crystal; symmetry; method; result
BSe; R-3m; r²SCAN+rVV10; "elastic constant C11 252 GPa; elastic constant C12 38.5 GPa; elastic constant C13 7.2 GPa; elastic constant C33 35.5 GPa; elastic constant C44 11.9 GPa; elastic constant C14 -0.7 GPa"
K2PaIrO6; No. 225; DFT (r2SCAN); "d_NN(Ir–O) 1.96 angstrom; d_NN(Pa–O) 2.16 angstrom; d_NN(K–O) 2.92 angstrom"
TaFe2; No. 227; DFT (r2SCAN); "μ_Ta -0.26 μB; μ_Fe 2.39 μB"
Zr5Zn4Al; No. 123; DFT (r2SCAN); heat of formation -0.33 eV atom⁻¹